formula & symmetry & case & theory & remark & energy of substitution [eV] \\
\hline
Y3Cu2Ga7 & C2/m & Si substituting for Ga (7-fold site), 1 in 21 & r²SCAN & - & 0.3 \\
full-Heusler Ga2LiRh & - & Rh-site Ir, 1 in every 8 substituted & GGA-PBEsol & - & 0.3 \\
AlB2-type yttrium diboride & - & Y-site Ta, 1 in every 8 substituted & r2SCAN+D3(BJ)-ATM+SOC & - & -0.5 \\
CHf8N5 & #1 & N-site P (site 4 of 5), 1 in every 10 substituted & SevenNet-0 (machine-learned potential) & - & 2.2 \\
Al5W & #182 & W-site Hf, 1 in every 6 substituted & MACE-MPA-0 (machine-learned potential) & - & -0.2 \\
GeMn2 & #194 & Ge-site Fe, 1 in every 12 substituted & GGA-PBEsol & - & 1.0 \\
MoNbSe8Ta2 & #187 & Nb-site vanadium, 1 in every 4 substituted & r²SCAN & doubtful: it includes the strain energy of another functional's geometry & 0.0 \\
Y3Co3In & Cmcm & Cd substituting for In, 1 in 6 & GGA-PBEsol & - & 0.5 \\
Ir5Mo2Pt & #38 & Mo-site Ti (site 2 of 2), 1 in every 8 substituted & HSE & doubtful: it includes the strain energy of another functional's geometry & -2.4 \\
As2GaIn & #25 & As-site P (next to 3 Ga and 1 In), 1 in every 12 substituted & r2SCAN+SOC & - & 0.0 \\
Cu2Sb-type manganese aluminum germanide & - & Al-site Li, 1 in every 8 substituted & BEEF-vdW & doubtful: it includes the strain energy of another functional's geometry & -0.1 \\
Zn2In2S5 & R3m & Cd substituting for Zn (site 1 of 2), 1 in 8 & r²SCAN & doubtful: it includes the strain energy of another functional's geometry & 0.4 \\
Au2InLu2 & #127 & Au-site Cd, 1 in every 12 substituted & HSE & - & 1.2 \\
Al2AsInN2 & #8 & N-site S (site 1 of 4), 1 in every 12 substituted & PET-OMAD-S (machine-learned potential) & - & -0.2 \\
Cd2S5Se2Zn5 & #160 & S-site Cl (site 4 of 5), 1 in every 15 substituted & GGA-PBEsol & - & 0.9 \\
MoCuAl4 & P4/mmm & V substituting for Mo, 1 in 4 & HSE & - & -0.7 \\
CrFe8Nb3 & #8 & Fe-site Co (site 1 of 4), 1 in every 24 substituted & GGA-PBEsol & doubtful & 0.0 \\
Ge2SSn4Te5 & #156 & Te-site Cl (site 5 of 5), 1 in every 20 substituted & r²SCAN & - & 0.0 \\
As3Ba2Cd2 & #12 & Cd-site Al (site 2 of 2), 1 in every 12 substituted & r2SCAN+SOC & - & 0.1 \\
MoRh2 & #62 & Rh-site Fe (site 1 of 2), 1 in every 16 substituted & r2SCAN+rVV10 & - & 1.2 \\
AuCuInSn3 & #156 & Sn-site As (site 4 of 6), 1 in every 18 substituted & GGA-PBEsol & - & 0.2 \\
Al6IrSi2 & #157 & Ir-site Ag, 1 in every 6 substituted & r²SCAN & - & 3.4 \\
Br6Cs2TiTl & #139 & Br-site Cl, 1 in every 18 substituted & r²SCAN & doubtful: it includes the strain energy of another functional's geometry & -0.4 \\
Pb5Se8Te2Zn5 & #1 & Se-site As (site 8 of 8), 1 in every 16 substituted & r2SCAN+SOC & doubtful: it includes the strain energy of another functional's geometry & 1.8 \\